Computed values

DFT (LDA) gives CdZn4STe4 (Imm2) an average electron effective mass of 0.07 m_e.
r2SCAN+D3(BJ)-ATM gives PdAu (#141) an average electron speed at the Fermi level of 3.821 10⁵ m/s.
HSEsol gives MgCd3TeS3 (Cm) a longitudinal acoustic velocity (polycrystalline average) of 4.172 km s⁻¹, a transverse sound velocity v_t of the polycrystalline aggregate of 1.952 km s⁻¹ and a Debye temperature from elastic constants of 220.5 K.
DSH gives Na6OSe2 (#164) a calculated direct gap E_g,dir of 3.644 eV.